[r²SCAN] cubic Ga4Ta (F-43m): ρ = 8.69 g cm⁻³, atomization energy per atom = 3.90 eV/atom, DOS at the Fermi level = 0.39 per eV per atom
[r²SCAN] orthorhombic CoLuGe2 (Cmcm): ρ = 9.32 g cm⁻³, energy above the convex hull of competing phases = 51 meV per atom, atomization energy per atom = 4.72 eV/atom, DOS at the Fermi level = 0.40 per eV per atom
[r²SCAN] monoclinic PdEuGe (P2_1/c): ρ = 8.35 g cm⁻³, atomization energy per atom = 4.22 eV/atom, DOS at the Fermi level = 0.53 per eV per atom
[r²SCAN] U3Pt3Ga8 (Immm): ρ = 11.85 g cm⁻³, energy above the convex hull of competing phases = 93 meV per atom, atomization energy per atom = 4.59 eV/atom, DOS at the Fermi level = 0.72 per eV per atom
[r2SCAN+rVV10] cubic SnCsAs (P-43m): ρ = 4.87 g cm⁻³, atomization energy per atom = 2.86 eV/atom
[r2SCAN+U+rVV10] Mn3Br8 (C2/m): ρ = 4.44 g cm⁻³, energy above the convex hull of competing phases = 69 meV per atom, DOS at the Fermi level = 0.39 per eV per atom
[r2SCAN+U] triclinic U2Fe3Rb2O10 (P1): ρ = 6.36 g cm⁻³, energy above the convex hull of competing phases = 106 meV per atom
[r2SCAN+U+rVV10] tetragonal WOI3 (P4_2/mnm): ρ = 6.33 g cm⁻³, energy above the convex hull of competing phases = -38 meV per atom
[GGA-PBE] TlAgSe (Pnma): ρ = 8.53 g cm⁻³, energy above the convex hull of competing phases = -3 meV per atom, atomization energy per atom = 2.63 eV/atom; vs expt.: density 8.93 g/cm³ (TiNiSi type, X-ray diffraction)
[r²SCAN] elpasolite CoKRb2F6: ρ = 3.91 g cm⁻³, energy above the convex hull of competing phases = -27 meV per atom, atomization energy per atom = 4.01 eV/atom
[r2SCAN+U] Mn2O5 (Cmmm): ρ = 3.99 g cm⁻³, energy above the convex hull of competing phases = 455 meV per atom, DOS at the Fermi level = 0.39 per eV per atom
[r²SCAN] cubic IrLi3 (Fm-3m): ρ = 6.80 g cm⁻³, energy above the convex hull of competing phases = 271 meV per atom, atomization energy per atom = 2.89 eV/atom, DOS at the Fermi level = 0.16 per eV per atom
[r²SCAN] hexagonal NiB2 (P6/mmm): ρ = 5.66 g cm⁻³, atomization energy per atom = 5.53 eV/atom
[r²SCAN] TlLuF6 (P-6m2): ρ = 9.06 g cm⁻³, energy above the convex hull of competing phases = 94 meV per atom, atomization energy per atom = 4.57 eV/atom
[GGA-PBEsol] η-TiNi3 (P63/mmc): ρ = 8.26 g cm⁻³, DOS at the Fermi level = 0.18 per eV per atom
[GGA-PBE] rhombohedral Li5CdGeBi (R3m): ρ = 4.93 g cm⁻³, energy above the convex hull of competing phases = 18 meV per atom, atomization energy per atom = 2.28 eV/atom, DOS at the Fermi level = 0.04 per eV per atom
[r2SCAN+U] FeAlF6 (Fm-3m): ρ = 3.15 g cm⁻³, energy above the convex hull of competing phases = 26 meV per atom
[r²SCAN] cubic PtBaAs (P2_13): ρ = 8.75 g cm⁻³, atomization energy per atom = 4.69 eV/atom, DOS at the Fermi level = 0.28 per eV per atom
[r²SCAN] tetragonal MnRbSb2 (I4/mmm): ρ = 4.82 g cm⁻³, energy above the convex hull of competing phases = 49 meV per atom, atomization energy per atom = 2.63 eV/atom, DOS at the Fermi level = 0.39 per eV per atom
[r²SCAN] sulvanite-type copper tantalum selenide (P-43m): ρ = 6.29 g cm⁻³, energy above the convex hull of competing phases = -91 meV per atom, atomization energy per atom = 4.31 eV/atom
[GGA-PBE] cubic FeK2IO6 (Fm-3m): ρ = 4.71 g cm⁻³, energy above the convex hull of competing phases = 197 meV per atom, atomization energy per atom = 3.62 eV/atom
[r2SCAN+U] orthorhombic V5MnO6 (Pmm2): ρ = 5.52 g cm⁻³, energy above the convex hull of competing phases = 25 meV per atom
[r2SCAN+rVV10] Ta3SBr7 (Cm): ρ = 6.85 g cm⁻³, energy above the convex hull of competing phases = -26 meV per atom, atomization energy per atom = 4.59 eV/atom
[r²SCAN] AgPdF6 (P-1): ρ = 5.13 g cm⁻³, energy above the convex hull of competing phases = -55 meV per atom, atomization energy per atom = 2.95 eV/atom
[r2SCAN+rVV10] monoclinic rubidium zinc bromide (Rb2ZnBr4) (P2_1/m): ρ = 3.89 g cm⁻³, energy above the convex hull of competing phases = -14 meV per atom, atomization energy per atom = 2.95 eV/atom
[GGA-PBE] orthorhombic Al5W2Ta8 (Cmmm): ρ = 12.84 g cm⁻³, energy above the convex hull of competing phases = 16 meV per atom, atomization energy per atom = 6.82 eV/atom, DOS at the Fermi level = 0.45 per eV per atom
[r2SCAN+rVV10] monoclinic PdS2Br6 (C2): ρ = 3.81 g cm⁻³, energy above the convex hull of competing phases = 69 meV per atom, atomization energy per atom = 2.28 eV/atom
[r2SCAN+rVV10] LiMnGeF7 (P3): ρ = 3.98 g cm⁻³, energy above the convex hull of competing phases = 33 meV per atom, atomization energy per atom = 4.42 eV/atom
[GGA-PBE] monoclinic sodium orthothioborate (Na3BS3) (C2/c): ρ = 1.95 g cm⁻³, energy above the convex hull of competing phases = -51 meV per atom, atomization energy per atom = 3.63 eV/atom
[r²SCAN] orthorhombic GaRbH2 (Cmcm): ρ = 3.27 g cm⁻³, energy above the convex hull of competing phases = 7 meV per atom, atomization energy per atom = 2.36 eV/atom
[r²SCAN] orthorhombic NiScGe2 (Immm): ρ = 6.42 g cm⁻³, energy above the convex hull of competing phases = 17 meV per atom, atomization energy per atom = 4.73 eV/atom, DOS at the Fermi level = 0.39 per eV per atom
[r2SCAN+U] orthorhombic potassium tetrachlorochromate(II) (K2CrCl4) (Cmce): ρ = 2.33 g cm⁻³, energy above the convex hull of competing phases = -6 meV per atom